When SnTiNiSe3 (P21/m) is calculated with r²SCAN+rVV10, the exfoliation energy (E_exf) is 26.5 meV/Å^2, the exfoliation energy E_exf is 82 meV/atom, the single-layer electronic density of states at the Fermi energy is 0.15 per eV per atom, the single-layer band overlap is 0.08 eV and the monolayer WF is 4.50 eV. We ran r²SCAN on an electron trapped by its own lattice distortion in hexagonal InYO3 (P63cm) (remark: no self-trapped carrier was found) and found that its energy gain upon self-trapping is 0.00 eV.